First-principles data

formula	space group	system	functional	result	experimental value
(0001)-oriented beta-Si3N4 surface	-	4.4-Å-thick slab	HSE06@PBE	electron affinity χ 4.1 eV	Si3N4 (amorphous): electron affinity = 2.1 eV
TiTaAl2	Amm2	neutral Ta vacancy (site 3 of 3), 24-atom cell, from the pure elements	SevenNet-0 (machine-learned potential)	energy of formation 1.7 eV	-